Q: What does MACE-MPA-0 (machine-learned potential) give for the (100) face of AgCuIn4 (space group I422) (13.7 Å thick)?
A: The surface energy is 0.49 J/m².

Task: estimate the r2SCAN result for the (110) face of rock-salt TiN (10.3 Å thick).
Answer: density of states within about 0.2 eV of the Fermi level 0.427 states/eV per atom

Task: estimate the HSE06 result for the (11-20) surface of YScInN3 (space group P3m1) (5.0 Å film).
Answer: ionization potential 3.91 eV

Q: What does r²SCAN+D3(BJ) give for a 2D form of WMoS2Se2 (space group Cm) (2-layer) (remark: doubtful)?
A: The ionization potential is 4.61 eV.

Q: What does HSE06 give for the neutral germanium vacancy (site 1 of 2) in ordered Ge0.75Si0.25O2 (space group C2/m) (periodic cell with 48 atoms)?
A: The calculated widest gap near the Fermi level is 2.257 eV, the calculated gap between filled and empty levels is 1.466 eV, the net spin moment of the cell is 4 μB and the largest spin moment on one atom is 0.667 μB.

Q: What does r²SCANh give for bismuth substituting for tellurium in WMoSe2Te2 (space group P-6m2) (12.5% Bi doping, +1.2% biaxial strain in the (0001) plane)?
A: The calculated gap between filled and empty levels is 0.000 eV.

Q: What does PBE give for palladium substituting for nickel in RuNi (space group R-3m) (substitution level 1/16)?
A: The density of states within about 0.4 eV of the Fermi level is 1.480 states/eV per atom.

Task: estimate the LDA result for a (001) thin film of Fe3Ni2 (~13 Å thick ({100} of the parent tetragonal lattice), outermost Ni replaced by Pd).
Answer: density of states within about 0.2 eV of the Fermi level 1.050 states/eV per atom, spin polarisation near the Fermi level -27.61 % and largest spin moment on one atom 2.657 μB

Q: What does GW (G0W0 from PBE) give for Sc2BiAlO6 (space group R-3)?
A: The calculated band gap is 4.14 eV.

Task: estimate the PBE result for K6BiSbS8 (space group Cm).
Answer: mean electron mass 0.86 electron masses

Task: estimate the PBE result for a sheet of Sn2SSe (space group Pmc21) (1 layer) (remark: doubtful: it includes the strain energy of another functional's geometry).
Answer: energy of formation -0.37 eV per atom

Q: What does HSEsol give for the (11-20) face of In3Ga2P3As2 (space group R3m) (8.2 Å thick)?
A: The calculated band gap is 1.75 eV.

Q: What does r²SCAN+rVV10 give for a 2D form of Ge2Sc2Se5 (space group P-3m1) (1 monolayer)?
A: The ionization potential is 6.02 eV.

Q: What does PBE give for HfZr2Ni3Al3 (space group Amm2)?
A: The lattice constant a is 3.511 Å, the lattice constant b is 11.88 Å, the lattice constant c is 6.891 Å, the density is 7.143 g/cm³, the mean distance to the nearest neighbour is 2.579 Å and the shortest distance between two atoms is 2.448 Å.

Task: estimate the PBEsol result for the neutral zinc vacancy (site 1 of 3) in Mg3Zn3Se5O (space group R3) (periodic cell with 24 atoms) (remark: doubtful: the moment doesn't fit the electron count, so bands are partly filled on this k-mesh).
Answer: net spin moment of the cell 1.486 μB and largest spin moment on one atom 0.277 μB

Task: estimate the r2SCAN result for Pd3PtS4 (space group Fmmm).
Answer: energy of formation -0.49 eV per atom

Q: What does PBEsol give for Mg4SeSTe2 (space group Pm)?
A: The transverse speed of sound in a polycrystal is 1.970 km/s and the elastic Debye temperature is 216.4 K.

Task: estimate the r²SCAN+D4 result for the (11-20) face of α-LiAlO2 (space group R-3m) (4.2 Å thick).
Answer: electron affinity 2.37 eV

Q: What does PET-OMat-S (machine-learned potential) give for a neutral beryllium-on-zinc antisite in BeZnSe2 (space group P3m1) (36-atom cell, chemical potentials of the pure elements)?
A: The defect formation energy is -0.28 eV.

Q: What does PBEsol give for the (010) surface of TiGeSi (space group C2/c) (8.4 Å film)?
A: The mean distance to the nearest neighbour is 2.540 Å, the distance between the film's outermost nuclei is 7.386 Å and the shortest distance between two atoms is 2.521 Å.

Q: What does PET-OMat-S (machine-learned potential) give for EuAlGa3 (space group I4mm)?
A: The energy of formation is -0.42 eV per atom.

Q: What does PW91 give for BiPd (space group P63/mmc) (remark: doubtful: it includes the strain energy of another functional's geometry)?
A: The energy of formation is -0.28 eV per atom.

Q: What does r2SCAN give for the (11-20) face of CoPtCu (space group P3m1) (4.0 Å thick)?
A: The density of states within about 0.2 eV of the Fermi level is 0.772 states/eV per atom, the spin polarisation near the Fermi level is -52.85 % and the largest spin moment on one atom is 2.126 μB.

Task: estimate the PBEsol result for bismuth substituting for copper in CuCo2S4 (space group I41/amd) (substitution level 1/4).
Answer: substitution energy 1.88 eV